Computed values

As16S17 (P1, #1)
functional: r2SCAN, static, by perturbation theory
maximum static SHG coefficient for parallel polarizations: 21.94 pm/V
powder average of the second-order non-linear coefficient d at zero frequency: 10.25 pm/V

SnH6S2Cl6 (P213), (110) surface, another cut
functional: r2SCAN+rVV10
E_surf: 0.24 J m-2

Cu2MgSe4Si (Pmn2_1, #31)
functional: Boltzmann equation in the hybrid HSE06
coherence fraction κ_C/κ_L at 300 K (HSE06, BTE): 4.12 %
ratio of maximum to minimum directional lattice thermal conductivity at 300 K from the Boltzmann transport equation with HSE06: 1.28
HSE06 Boltzmann-transport lattice thermal conductivity κ_l along the poorest-conducting direction at 300 K: 2.80 W m⁻¹ K⁻¹
mode-averaged phonon linewidth normalized by frequency at 300 K with the HSE06 hybrid functional: 2.6 %
average lattice thermal conductivity at 300 K from the Boltzmann transport equation (HSE06): 3.27 W m⁻¹ K⁻¹

CaGe3Se4 (Pm, #6)
functional: HSEsol
E_form: -0.69 eV per atom

GeHg2P4Si (I-4, #82), temperature: 300, grain: 1
functional: Boltzmann equation in r2SCAN+rVV10
κ_l,avg (300 K, phonon BTE, r2SCAN): 2.67 W m⁻¹ K⁻¹
lattice contribution to the thermal conductivity along the least conducting axis at 300 K, calculated by solving the BTE with the r²SCAN functional: 2.37 W m⁻¹ K⁻¹
max/min LTC anisotropy at 300 K (DFT-r2SCAN + BTE): 1.19
average phonon linewidth-to-frequency ratio at 300 K from the Boltzmann transport equation with r2SCAN: 1.19 %
wave-like tunneling fraction of the lattice thermal conductivity at 300 K from the Boltzmann transport equation with r2SCAN: 2.15 %
r2SCAN-BTE mean phonon thermal conductivity κ_ph at 300 K with 1 nm grains: 0.282 W m⁻¹ K⁻¹

IrNb3 (Pm-3n, #223)
functional: r²SCAN
modulus of rigidity (G): 111 GPa
tensile modulus: 287 GPa

Cu2MgO8P2 (P-1, #2), temperature: 300, mass of: Mg, mass: 63.5
functional: Boltzmann equation in the hybrid HSE06, with Mg's mass set to 63.5
remark: without scattering by spins
lattice thermal conductivity along the b axis at 300 K from the Boltzmann transport equation in HSE06 with the atomic mass of one element changed: 2.39 W m⁻¹ K⁻¹
c-axis κ_L at 300 K (HSE06, phonon BTE, one element's mass modified): 2.42 W m⁻¹ K⁻¹

chalcopyrite cadmium silicon arsenide, temperature: 300, grain: 20, mass of: Cd, mass: 24.3
functional: Boltzmann equation in r2SCAN+rVV10, with Cd's mass set to 24.3
orientationally averaged lattice thermal conductivity κ_lat with boundary scattering in 20 nm grains and the mass of one element changed (r²SCAN-BTE, T = 300 K): 3.17 W m⁻¹ K⁻¹